DFT results

r2SCAN predicts that a Zn atom (neighbours O at 1.90, 1.98 and 1.99 Å; H at 1.80 Å; nearest metal Zn at 2.70 Å; 1.8 Å from the defect) at an O vacancy holding one H (charge 0; as H on metal; the missing O was bonded to 1 In, 1 Ga and 1 Zn; nearest metals Zn at 2.0 Å, Ga at 2.2 Å, In at 2.2 Å, Ga at 3.0 Å and Zn at 3.5 Å) in amorphous indium gallium zinc oxide with an atomic ratio of In:Ga:Zn = 2:1:1 (remark: not checked against measurements; a learned potential made the glass; the structure isn't a minimum in HSE06; it may ionize in a larger cell; the isotropic part lacks core polarization; this form is never the stable one in HSE06) has an isotropic ⁶⁷Zn hyperfine coupling of 28.7 MHz, a principal ⁶⁷Zn hyperfine value (smallest in size) of 25.2 MHz, a principal ⁶⁷Zn hyperfine value (middle in size) of 26.5 MHz and a principal ⁶⁷Zn hyperfine value (largest in size) of 34.5 MHz. r²SCAN+rVV10//rev-vdW-DF2 predicts that RuO3* dissociation to RuO2* + O* at the (10-11) surface of ruthenium (remark: the same calculation in rev-vdW-DF2 missed its lab check) has an activation barrier from the adsorbed reactant of 0.21 eV and an energy of the transition state relative to the gas-phase reactant of -6.20 eV. r²SCAN+rVV10 gives ZrO2 (polar orthorhombic Pca2₁) doped with Be on 9.38% of the cation sublattice and charge-balanced by vacancies on 4.69% of O sites (zero external stress, one Zr29Be3O61 SQS supercell, one domain, index 1 for the long axis and 3 for the polar axis, pointing along P relative to fluorite) (remark: not checked against measurements; a more distorted form of the stress-free polar phase is lower) a piezoelectric constant e33 of -0.04 C/m², a piezoelectric constant e31 of -0.07 C/m², a piezoelectric constant e32 of -0.44 C/m², a piezoelectric constant e15 of 0.11 C/m² and a piezoelectric constant e24 of 0.59 C/m². vdW-DF2 predicts that trisilylamine adsorbed on bare Ta(110) (coverage 0.81 per nm², reacted: split into Si3NH3 (on Ta) and 6 × H (on Ta), 6 Si-H bonds opened) has a shortest bond from adsorbate Si to surface Ta of 2.58 Å. ωB97M-V/SMD//B3LYP-D4 predicts that the aqueous cleavage of the Al-O bond of [Al(OH)3-OSi(OH)3]⁻ (a cluster model of a silicate of Al) by water (hydrolysis in pure water, 3 additional explicit water molecules) (remark: this method missed its lab check; the metal has fewer neighbors than in many solids, so may react far more easily than its film; the metal may hold too few waters; ωB97M-V's barriers on metals are below measured ones; forms with a further bridge, which can be much lower, were left out) has a gas-phase electronic part of the Gibbs energy barrier at 25 °C of 71.3 kJ/mol, a continuum solvation part of the Gibbs energy barrier at 25 °C of 16.8 kJ/mol, a zero-point part of the Gibbs energy barrier at 25 °C of -19.1 kJ/mol, a thermal enthalpy part of the Gibbs energy barrier at 25 °C of -4.5 kJ/mol and an entropic (-TΔS) part of the Gibbs energy barrier at 25 °C of 8.6 kJ/mol. ωB97M-V/C-PCM//B3LYP-D4 predicts that the aqueous reaction H2SO4 + Ge(OH)3(OGe(OH)3) → S(O)2(OH)(OGe(OH)3) + Ge(OH)4 (undissociated molecules at 1 mol/L in pure water, no explicit solvent) (remark: checked against only a few measurements) has a Gibbs energy of reaction at 25 °C of 6.0 kJ/mol. transition-state theory on r²SCAN+rVV10 predicts that the reaction Ge-S + HF → Ge-F + H-S of one molecule with one Ge-S bond in amorphous-phase GeS2 (attack at the Ge of one GeS4 unit, 2.27 Å bond taken as typical, leaving S shared by 2 Ge with a bridging angle of 82°) (remark: not checked against measurements; a learned potential made the glass; no tunnelling or back reaction) has a log10 of the prefactor in s⁻¹ (including the zero-point term, 900 °C) of 13.1. rev-vdW-DF2 gives solid C4H16B2N2 (SMILES C[N+]1(C)[BH2-][N+](C)(C)[BH2-]1) (molecular crystal in the P-1 structure, primitive cell of 1 formula unit) (remark: this method missed its lab check on differences between like compounds; probably too high, as the crystal has no thermal expansion or disorder) a sublimation entropy at 298 K and 1 bar of 182 J/(mol K). B2GP-PLYP-D3(BJ)//ωB97X-D3(BJ) predicts that the gas-phase dissociative electron attachment e⁻ + Zr(MeCp)2 → Zr(MeCp) + MeCp⁻ (remark: not checked against measurements; a ground state's spin is unsure; an electronic state is unsure) has a thermochemical threshold energy at 0 K of 3.52 eV. PBEsol + Boltzmann transport with a constant mean free path gives rock-salt LuTe (after r2SCAN structural relaxation) (remark: the same calculation in r2SCAN missed its lab check; without dispersion, so weakly bound layers or chains may lie too far apart; the lattice has imaginary phonons at 295 K in one or more functionals) an apparent carrier density from the size of the mean Hall coefficient at 295 K of 2.42 ×10²² cm⁻³ and a Hall mobility at 295 K per nm of mean free path of 2.25 cm²/(V s). LAK on r²SCAN geometries gives an O atom (bonded to 2 In, 1 Ga and 1 Zn; 3.42 Å from the defect) at interstitial H (charge +1; as a hydroxyl; nearest metals In at 2.6 Å, In at 2.7 Å, Ga at 3.0 Å, Ga at 3.1 Å and Zn at 3.1 Å) in low-density amorphous InGaZnO4 (5.24 g/cm³) (remark: such values missed their lab check; a learned potential made the glass) a quadrupole coupling C_Q of ¹⁷O of -2.37 MHz. RPBE//r²SCAN+rVV10 predicts that the reaction SiCl2(g) + CH3* → CH2(SiHCl2)* (insertion in a surface bond) at a surface C atom on otherwise H-saturated 4H-SiC(000-1) (neighbouring C site occupied by H, cell area 0.98 nm²) (remark: not checked against measurements) has an adsorption energy before reaction (negative if bound) of 0.12 eV and a reaction energy (from the separated reactants to the product) of -0.73 eV.